Computed values

Ag2ClBr (I-42d), (110) surface, 6.4 Å film; MS2 (remark: doubtful: it includes the strain energy of another functional's geometry); E_surf: 0.04 J/m^2